We ran MACE-MPA-0 (machine-learned potential) on B7NP6 [R3m] (remark: without LO-TO splitting) and found that its highest phonon wavenumber at q = 0 (without LO–TO splitting) is 815 1/cm.

When Al6 Nb1 [C2/m, monoclinic] is calculated with PET-OMAD-S (machine-learned potential) (remark: without LO-TO splitting), the highest phonon wavenumber at q = 0 (without LO–TO splitting) is 346 1/cm.

We ran PET-OMAD-S+D3(BJ) (machine-learned potential) on Mg2Al2Se3Te2 [P-3m1] (remark: without LO-TO splitting) and found that its highest phonon wavenumber at q = 0 (without LO–TO splitting) is 468 1/cm.

When Au1 Ni4 Sr1 [P6̄m2, hexagonal] is calculated with PET-OMat-S (machine-learned potential) (remark: without LO-TO splitting), the highest phonon wavenumber at q = 0 (without LO–TO splitting) is 257 1/cm.

We ran DFT (PBEsol) on Cu1 Ga2 Mn1 Rh2 Ti2 [P4̄m2, tetragonal] (remark: without LO-TO splitting) and found that its highest phonon wavenumber at q = 0 (without LO–TO splitting) is 298 1/cm.

We ran HISS on Ga3 La1 Mg4 [P4/mmm, tetragonal] (remark: without LO-TO splitting) and found that its highest phonon wavenumber at q = 0 (without LO–TO splitting) is 277 1/cm.

When Al2 Co8 Mo1 W1 [P3m1, trigonal] is calculated with r2SCAN meta-GGA (remark: doubtful; without LO-TO splitting), the highest phonon wavenumber at q = 0 (without LO–TO splitting) is 390 1/cm.

When LuYMg6 [P4/mmm] is calculated with PET-OMAD-S (machine-learned potential) (remark: without LO-TO splitting), the highest phonon wavenumber at q = 0 (without LO–TO splitting) is 219 1/cm.

We ran DFT (PBEsol) on Ga3 In1 La4 O12 [P1̄, triclinic] (remark: without LO-TO splitting) and found that its highest phonon wavenumber at q = 0 (without LO–TO splitting) is 665 1/cm.

We ran DFT (PBEsol) on Nb2 Pd1 S4 [C2/m, monoclinic] (remark: without LO-TO splitting) and found that its highest phonon wavenumber at q = 0 (without LO–TO splitting) is 397 1/cm.

We ran SevenNet-l3i5 (machine-learned potential) on Co8 Nb1 W3 [P4̄m2, tetragonal] (remark: without LO-TO splitting) and found that its highest phonon wavenumber at q = 0 (without LO–TO splitting) is 362 1/cm.

When Ca1 O1 S1 [Imm2, orthorhombic] is calculated with MACE-MPA-0 (machine-learned potential) (remark: doubtful: it relaxed to a cell whose proportions differ from the given one's by over 8%; without LO-TO splitting), the highest phonon wavenumber at q = 0 (without LO–TO splitting) is 688 1/cm.

We ran DFT (PBEsol) on cesium monouranate [I4/mmm, tetragonal] (under biaxial strain of +2.25% in the (001) plane) (remark: without LO-TO splitting) and found that its highest phonon wavenumber at q = 0 (without LO–TO splitting) is 684 1/cm.

We ran DFT (PBEsol) on Br2 F1 H1 Sr2 [P4̄m2, tetragonal] (remark: without LO-TO splitting) and found that its highest phonon wavenumber at q = 0 (without LO–TO splitting) is 862 1/cm.

When Ni2AuIn2 [P3m1] is calculated with PET-OMat-S (machine-learned potential) (remark: without LO-TO splitting), the highest phonon wavenumber at q = 0 (without LO–TO splitting) is 222 1/cm.

We ran EAM (force field) on Fe2 Ni7 [P6̄2m, hexagonal] (remark: without LO-TO splitting) and found that its highest phonon wavenumber at q = 0 (without LO–TO splitting) is 398 1/cm.

We ran HSE12+SOC on CsBe2I5 [C2] (remark: without LO-TO splitting) and found that its highest phonon wavenumber at q = 0 (without LO–TO splitting) is 498 1/cm.

When Lu1 O3 Y1 [R3̄c, rhombohedral] is calculated with DFT (PBEsol) (remark: without LO-TO splitting), the highest phonon wavenumber at q = 0 (without LO–TO splitting) is 653 1/cm.

We ran rigid-ion Morse (force field) on Ge1 O8 Si2 Sn1 [P3, trigonal] (remark: without LO-TO splitting) and found that its highest phonon wavenumber at q = 0 (without LO–TO splitting) is 1071 1/cm.

We ran rVV10 on C₁₀H₁₀Cl₄N₂Pt [C2/m, monoclinic] (3 GPa) (remark: without LO-TO splitting) and found that its highest phonon wavenumber at q = 0 (without LO–TO splitting) is 3175 1/cm.

We ran PET-OMAD-S (machine-learned potential) on NbRuIrCu [Pmmm] (remark: without LO-TO splitting) and found that its highest phonon wavenumber at q = 0 (without LO–TO splitting) is 216 1/cm.

We ran SevenNet-l3i5 (machine-learned potential) on Mo5 Nb1 Ta4 [P4/mmm, tetragonal] (remark: without LO-TO splitting) and found that its highest phonon wavenumber at q = 0 (without LO–TO splitting) is 203 1/cm.

When C4 Hf2 Ta1 W1 [C2/m, monoclinic] is calculated with PET-OMat-S (machine-learned potential) (remark: without LO-TO splitting), the highest phonon wavenumber at q = 0 (without LO–TO splitting) is 706 1/cm.

We ran PET-MAD-S 1.6 (machine-learned potential) on Ag1 Au1 W16 [C2/m, monoclinic] (remark: without LO-TO splitting) and found that its highest phonon wavenumber at q = 0 (without LO–TO splitting) is 213 1/cm.